Calculated properties

Formula; Symmetry; Case; Functional; Remark; Energy of formation [eV]
Ca-Rh-Zn compound Ca₂Rh₃Zn; No. 166; neutral antisite zinc on the rhodium sublattice (Zn_{Rh}), supercell size: 24 atoms, reference: pure elements; r²SCAN; -; -0.18
MgCo₆SbAs₃; No. 187; neutral antisite antimony on the cobalt sublattice (Sb_{Co}) (4-fold site), supercell size: 33 atoms, reference: pure elements; r²SCAN; -; 3.52
strontium iridium boride SrIr₂B₂; No. 70; neutral vacancy on the iridium sublattice (V_{Ir}), supercell size: 30 atoms, reference: pure elements; GGA-PBEsol; -; 3.08
La3Si2N3O4; I-4m2; neutral La vacancy (12-fold site), 60-atom cell, from the pure elements; r²SCAN; -; 8.48
zirconium rhenium sulfide ZrReS₄; -; neutral antisite rhenium on the zirconium sublattice (Re_{Zr}) in a sheet, supercell size: 36 atoms, reference: pure elements; rev-vdW-DF2; doubtful: it includes the strain energy of another functional's geometry; 1.90
yttrium indium gallium nitride Y₃In₃Ga₂N₈; No. 6; neutral vacancy on the indium sublattice (V_{In}) (site 3 of 3), supercell size: 32 atoms, reference: pure elements; OFR2; doubtful: it includes the strain energy of another functional's geometry; 5.96
ordered In₁.₅Al₀.₅O₃; No. 187; neutral antisite aluminum on the indium sublattice (Al_{In}) (5-fold site), supercell size: 30 atoms, reference: pure elements; SevenNet-0 (machine-learned potential); -; -4.30
titanium silicide Ti₅Si₃; No. 140; neutral vacancy on the titanium sublattice (V_{Ti}) (14-fold site), in the silicon-rich limit, using a cell of 32 atoms; r²SCAN; -; 1.68